First-principles data

| crystal | system | method | remark | quadrupole interaction constant C_Q of the ⁷¹Ga nucleus [MHz] | η_Q |
|---|---|---|---|---|---|
| low-density amorphous InGaZnO4 (5.53 g/cm³) | Ga atom (bonded to 4 O; 3.78 Å from the defect) at an O vacancy (charge 0; the missing O was bonded to 1 Ga and 2 Zn; nearest metals Ga at 1.4 Å, Zn at 1.8 Å, Ga at 2.9 Å, Zn at 3.1 Å and Ga at 3.8 Å) | r2SCAN | such values missed their lab check; a learned potential made the glass | -18.6 | 0.29 |